AlAs (space group F-43m, #216), (111)-oriented surface, 19.7 Å slab, relaxed in the 1×1 cell, cut between atomic planes 2.46 Å apart, with Al outermost on one side and As on the other, on the side cut with As outermost, for the Al atom 0.70 Å below the outermost atom
functional: r2SCAN meta-GGA
remark: may depend on the slab's thickness
outward displacement from the bulk site: 0.04 Å
lateral displacement from the bulk site: 0.00 Å
Bader charge: 2.02 e
shortest Al-As distance: 2.42 Å
atomic magnetic moment: 0.01 μB

C (space group P6_3/mmc, #194), (11-20)-oriented surface, graphitic structure, 16.0 Å slab, relaxed in the 1×1 cell, cut between atomic planes 1.23 Å apart, for the outermost C atom
functional: r2SCAN+rVV10
remark: may depend on the slab's thickness; the clean faces are a reconstruction, which may need heat to form
outward displacement from the bulk site: -0.36 Å
lateral displacement from the bulk site: 1.08 Å
Bader charge: 0.00 e
shortest C-C distance: 1.381 Å

InP (space group F-43m, #216), (100)-oriented surface, 20.7 Å slab, relaxed in the 1×1 cell, cut between atomic planes 1.48 Å apart, with P outermost on one side and In on the other, on the side cut with P outermost, for the In atom 0.44 Å below the outermost atom
functional: r2SCAN meta-GGA
remark: the clean faces are a reconstruction, which may need heat to form; may depend on the slab's thickness
outward displacement from the bulk site: 0.09 Å
lateral displacement from the bulk site: 1.48 Å
Bader charge: 0.79 e
shortest In-P distance: 2.631 Å
atomic magnetic moment: 0.00 μB

TaP (space group I4_1md, #109), (100)-oriented surface, NbAs-type structure, 16.6 Å slab, relaxed in the 1×1 cell, a cut that shares one atomic plane's atoms between the two sides, with Ta and P outermost on both sides, on one of the slab's two faces, for the P atom 1.30 Å below the outermost atom
functional: r2SCAN meta-GGA
remark: r2SCAN probably overstates the clean faces' magnetism; the clean faces are a reconstruction, which may need heat to form
outward displacement from the bulk site: 0.17 Å
lateral displacement from the bulk site: 0.29 Å
Bader charge: -1.37 e
shortest P-Ta distance: 2.592 Å

TiSi2 (space group Cmcm, #63), (110)-oriented surface, C49 structure, axes a < c < b, 17.1 Å slab, relaxed in the 1×1 cell, cut between atomic planes 0.70 Å apart, with Ti outermost on both sides, for the outermost Ti atom
functional: r2SCAN meta-GGA
remark: r2SCAN probably overstates the clean faces' magnetism
outward displacement from the bulk site: -0.23 Å
lateral displacement from the bulk site: 0.01 Å
Bader charge: 1.18 e
shortest Ti-Si distance: 2.475 Å

RuAl (space group Pm-3m, #221), (311)-oriented surface, 16.2 Å slab, relaxed in the 1×1 cell, cut between atomic planes 0.45 Å apart, with Ru outermost on one side and Al on the other, on the side cut with Al outermost, for the Al atom 1.71 Å below the outermost atom
functional: r2SCAN meta-GGA
remark: r2SCAN probably overstates the clean faces' magnetism
outward displacement from the bulk site: -0.08 Å
lateral displacement from the bulk site: 0.03 Å
Bader charge: 1.92 e
shortest Al-Ru distance: 2.544 Å
atomic magnetic moment: 0.02 μB

LiF (space group Fm-3m, #225), (211)-oriented surface, 15.5 Å slab, relaxed in the 1×1 cell, cut between atomic planes 0.81 Å apart, with Li and F outermost on both sides, for the F atom 2.03 Å below the outermost atom
functional: r2SCAN meta-GGA
remark: the clean faces are a reconstruction, which may need heat to form
outward displacement from the bulk site: 0.01 Å
lateral displacement from the bulk site: 0.03 Å
Bader charge: -0.91 e
shortest F-Li distance: 1.882 Å

IrAl3 (space group P6_3/mmc, #194), (10-10)-oriented surface, Na3As-type structure, 18.5 Å slab, relaxed in the 1×1 cell, a cut that shares one atomic plane's atoms between the two sides, with Al outermost on both sides, for the Al atom 1.24 Å below the outermost atom
functional: r2SCAN meta-GGA
outward displacement from the bulk site: -0.07 Å
lateral displacement from the bulk site: 0.02 Å
Bader charge: 1.34 e
shortest Al-Ir distance: 2.57 Å

TiB2 (space group P6/mmm, #191), (10-11)-oriented surface, AlB2-type structure, 16.3 Å slab, relaxed in the 1×1 cell, cut between atomic planes 1.36 Å apart, with B outermost on both sides, for the B atom 1.91 Å below the outermost atom
functional: r2SCAN meta-GGA
outward displacement from the bulk site: 0.04 Å
lateral displacement from the bulk site: 0.00 Å
Bader charge: -0.79 e
shortest B-B distance: 1.753 Å

Pb (space group Fm-3m, #225), (110)-oriented surface, 15.9 Å slab, relaxed in the 1×1 cell, cut between atomic planes 1.77 Å apart, for the outermost Pb atom
functional: r2SCAN meta-GGA
outward displacement from the bulk site: -0.33 Å
lateral displacement from the bulk site: 0.00 Å
Bader charge: 0.02 e
shortest Pb-Pb distance: 3.272 Å

MgAl2O4 (space group Fd-3m, #227), (311)-oriented surface, spinel structure, 14.6 Å slab, relaxed in the 1×1 cell, a cut that shares one atomic plane's atoms between the two sides, with O outermost on both sides, on one of the slab's two faces, for the outermost O atom
functional: r2SCAN meta-GGA
remark: may depend on the slab's thickness
outward displacement from the bulk site (the higher of its 2 distinct values): 0.17 Å
lateral displacement from the bulk site (the higher of its 2 distinct values): 0.77 Å
Bader charge: -1.63 e

SrO (space group Fm-3m, #225), (110)-oriented surface, 16.4 Å slab, relaxed in the 1×1 cell, cut between atomic planes 1.82 Å apart, with Sr and O outermost on both sides, for the outermost Sr atom
functional: r2SCAN meta-GGA
outward displacement from the bulk site: -0.11 Å
lateral displacement from the bulk site: 0.00 Å
Bader charge: 1.52 e
shortest Sr-O distance: 2.429 Å

NiAl (space group Pm-3m, #221), kink in a ledge lying along [1-11] on the (110) surface plane, unreconstructed, from the vicinal (10 7 -2) surface with kinks 11.6 Å apart and terraces 8.5 Å wide, the sort of kink that has 0.5 fewer Al atoms than the crystal and its terraces would have, for the Ni atom with 9 neighbours within 2.98 Å
functional: DFT (PBEsol)
outward displacement from the bulk site (normal to the vicinal surface): -0.17 Å
mean change in its bond lengths from the bulk: -2.3 %
centre of its occupied d states (relative to the Fermi level): -1.75 eV

MoSi2, [1-10]-oriented step edge on the (110) face, C11b structure, unreconstructed, one layer high, from the vicinal (3 3 -2) surface with terraces 11.7 Å wide, lowest-energy edge termination in PBEsol at midway chemical potentials, whose least coordinated atom is Si with 5 neighbours, with 1 more Si atom per period than the crystal and its terraces would have, for the Mo atom with 9 neighbours within 3.13 Å
functional: DFT (PBEsol)
outward displacement from the bulk site (normal to the vicinal surface): -0.05 Å
mean change in its bond lengths from the bulk: -1.0 %
centre of its occupied d states (relative to the Fermi level): -2.58 eV

AlN (space group P63mc), (10-14) surface, wurtzite structure, 18.1 Å slab, relaxed in the 1×1 cell, cut between atomic planes 0.38 Å apart, with Al outermost on both sides, on one of the slab's two faces, for the N atom 0.37 Å below the outermost atom
functional: r2SCAN meta-GGA
remark: the clean faces are a reconstruction, which may need heat to form; may depend on the slab's thickness
outward displacement from the bulk site: 0.00 Å
lateral displacement from the bulk site: 0.05 Å
Bader charge: -2.34 e
shortest N-Al distance: 1.812 Å
atomic magnetic moment: 0.00 μB

TiSi (space group Pnma), (110) surface, FeB-type structure, axes b < c < a, 15.9 Å slab, relaxed in the 1×1 cell, cut between atomic planes 0.47 Å apart, with Ti outermost on both sides, for the Ti atom 0.93 Å below the outermost atom
functional: r2SCAN meta-GGA
outward displacement from the bulk site: -0.10 Å
lateral displacement from the bulk site: 0.01 Å
Bader charge: 1.24 e
shortest Ti-Si distance: 2.515 Å

KTaO3 (space group Pm-3m, #221), (100)-oriented surface, cubic perovskite structure, 16.0 Å slab, relaxed in the 1×1 cell, cut between atomic planes 2.00 Å apart, with K and O outermost on one side and Ta and O on the other, on the side cut with K and O outermost, for the outermost K atom
functional: r2SCAN meta-GGA
remark: may depend on the slab's thickness
outward displacement from the bulk site: 0.16 Å
lateral displacement from the bulk site: 0.00 Å
Bader charge: 0.86 e
shortest K-O distance: 2.827 Å

ZnS (space group P6_3mc, #186), (10-10)-oriented surface, wurtzite structure, 19.8 Å slab, relaxed in the 1×1 cell, cut between atomic planes 2.20 Å apart, with Zn and S outermost on both sides, for the outermost S atom
functional: r2SCAN meta-GGA
outward displacement from the bulk site: 0.13 Å
lateral displacement from the bulk site: 0.11 Å
Bader charge: -0.88 e
shortest S-Zn distance: 2.201 Å

TiN (space group Fm-3m, #225), open-type step running in the [11-2] direction on the (111) facet with nitrogen termination, unreconstructed, one layer high, from the vicinal (243) surface with terraces 8.9 Å wide, second lowest-energy edge termination in PBEsol at midway chemical potentials, whose least coordinated atom is N with 2 neighbours, stoichiometric, for the N atom with 4 neighbours within 2.53 Å
functional: DFT (PBEsol)
outward displacement from the bulk site (normal to the vicinal surface): -0.19 Å
mean change in its bond lengths from the bulk: -4.9 %

HfC (space group Fm-3m, #225), (100)-oriented surface, 16.2 Å slab, relaxed in the 1×1 cell, cut between atomic planes 2.32 Å apart, with Hf and C outermost on both sides, for the outermost C atom
functional: r2SCAN meta-GGA
outward displacement from the bulk site: 0.00 Å
lateral displacement from the bulk site: 0.00 Å
Bader charge: -1.94 e
shortest C-Hf distance: 2.322 Å

Ir (space group Fm-3m, #225), kink in a densely packed, square-faceted step of type A on the (111) facet, unreconstructed, from the vicinal (9 7 13) surface with kinks 6.8 Å apart and terraces 9.1 Å wide, for the Ir atom with 7 neighbours within 3.25 Å
functional: DFT (PBEsol)
outward displacement from the bulk site (normal to the vicinal surface): -0.15 Å
mean change in its bond lengths from the bulk: -2.6 %
centre of its occupied d states (relative to the Fermi level): -2.92 eV

ZrAl3 (space group I4/mmm, #139), (101)-oriented surface, D023 structure, 15.6 Å slab, relaxed in the 1×1 cell, cut between atomic planes 0.49 Å apart, with Al outermost on both sides, on one of the slab's two faces, for the Al atom 1.26 Å below the outermost atom
functional: r2SCAN meta-GGA
outward displacement from the bulk site: 0.08 Å
lateral displacement from the bulk site: 0.03 Å
Bader charge: -0.47 e
shortest Al-Al distance: 2.83 Å

CoAl (space group Pm-3m, #221), (211)-oriented surface, 16.1 Å slab, relaxed in the 1×1 cell, cut between atomic planes 1.15 Å apart, with Co and Al outermost on both sides, for the Co atom 2.31 Å below the outermost atom
functional: r2SCAN meta-GGA
outward displacement from the bulk site: -0.01 Å
lateral displacement from the bulk site: 0.02 Å
Bader charge: -1.91 e
shortest Co-Al distance: 2.424 Å

CoSi2 (space group Fm-3m, #225), (210)-oriented surface, fluorite-type structure, 15.4 Å slab, relaxed in the 1×1 cell, cut between atomic planes 0.59 Å apart, with Co outermost on one side and Si on the other, on the side cut with Co outermost, for the outermost Si atom
functional: r2SCAN meta-GGA
remark: r2SCAN probably overstates the clean faces' magnetism
outward displacement from the bulk site: 0.10 Å
lateral displacement from the bulk site: 0.28 Å
Bader charge: 0.37 e
shortest Si-Co distance: 2.176 Å

TiAl3 (space group I4/mmm, #139), (001)-oriented surface, D022 structure, 17.1 Å slab, relaxed in the 1×1 cell, cut between atomic planes 2.14 Å apart, with Al outermost on one side and Ti and Al on the other, on the side cut with Ti and Al outermost, for the Al atom 2.11 Å below the outermost atom
functional: r2SCAN meta-GGA
remark: r2SCAN probably overstates the clean faces' magnetism
outward displacement from the bulk site: -0.01 Å
lateral displacement from the bulk site: 0.00 Å
Bader charge: -0.31 e
shortest Al-Al distance: 2.702 Å
atomic magnetic moment: 0.01 μB

Co (space group Fm-3m, #225), kink in a densely packed, square-faceted step of type A on the (111) facet, unreconstructed, from the vicinal (659) surface with kinks 8.6 Å apart and terraces 8.1 Å wide, for the Co atom with 6 neighbours within 2.94 Å
functional: DFT (PBEsol)
outward displacement from the bulk site (normal to the vicinal surface): -0.13 Å
mean change in its bond lengths from the bulk: -2.9 %
centre of its occupied d states (relative to the Fermi level): -2.04 eV
atomic magnetic moment: 1.88 μB

Ni (space group Fm-3m), open step along [11-2] on the (111) surface, unreconstructed, one layer high, from the vicinal (243) surface with terraces 7.3 Å wide, for the Ni atom with 10 neighbours within 2.94 Å
functional: DFT (PBEsol)
outward displacement from the bulk site (normal to the vicinal surface): 0.04 Å
mean change in its bond lengths from the bulk: -0.2 %
centre of its occupied d states (relative to the Fermi level): -1.91 eV
atomic magnetic moment: 0.66 μB

TaN (space group P-6m2, #187), (01-12)-oriented surface, WC-type structure, 16.3 Å slab, relaxed in the 1×1 cell, cut between atomic planes 0.42 Å apart, with N outermost on one side and Ta on the other, on the side cut with Ta outermost, for the N atom 0.80 Å below the outermost atom
functional: r2SCAN meta-GGA
remark: r2SCAN probably overstates the clean faces' magnetism
outward displacement from the bulk site: -0.07 Å
lateral displacement from the bulk site: 0.01 Å
Bader charge: -1.62 e
shortest N-Ta distance: 2.174 Å
atomic magnetic moment: 0.01 μB

WC (space group P-6m2, #187), (01-12)-oriented surface, WC-type structure, 16.1 Å slab, relaxed in the 1×1 cell, cut between atomic planes 0.41 Å apart, with C outermost on one side and W on the other, on the side cut with W outermost, for the W atom 1.07 Å below the outermost atom
functional: r2SCAN meta-GGA
remark: r2SCAN probably overstates the clean faces' magnetism
outward displacement from the bulk site: 0.02 Å
lateral displacement from the bulk site: 0.02 Å
Bader charge: 1.01 e
shortest W-C distance: 2.195 Å
atomic magnetic moment: 0.03 μB

ZrC (space group Fm-3m), (210) surface, 15.8 Å slab, relaxed in the 1×1 cell, cut between atomic planes 1.05 Å apart, with Zr and C outermost on both sides, for the C atom 1.87 Å below the outermost atom
functional: r2SCAN meta-GGA
outward displacement from the bulk site: 0.12 Å
lateral displacement from the bulk site: 0.00 Å
Bader charge: -2.01 e
shortest C-Zr distance: 2.215 Å

GaAs (space group F-43m), (111) surface, 19.6 Å slab, relaxed in the 1×1 cell, cut between atomic planes 2.46 Å apart, with Ga outermost on one side and As on the other, on the side cut with As outermost, for the Ga atom 0.75 Å below the outermost atom
functional: r2SCAN meta-GGA
remark: may depend on the slab's thickness
outward displacement from the bulk site: 0.05 Å
lateral displacement from the bulk site: 0.00 Å
Bader charge: 0.71 e
shortest Ga-As distance: 2.434 Å
atomic magnetic moment: 0.00 μB

CuPd (space group Pm-3m, #221), (100)-oriented surface, 17.9 Å slab, relaxed in the 1×1 cell, cut between atomic planes 1.49 Å apart, with Cu outermost on one side and Pd on the other, on the side cut with Cu outermost, for the outermost Cu atom
functional: r2SCAN meta-GGA
outward displacement from the bulk site: -0.06 Å
lateral displacement from the bulk site: 0.00 Å
Bader charge: 0.17 e
shortest Cu-Pd distance: 2.534 Å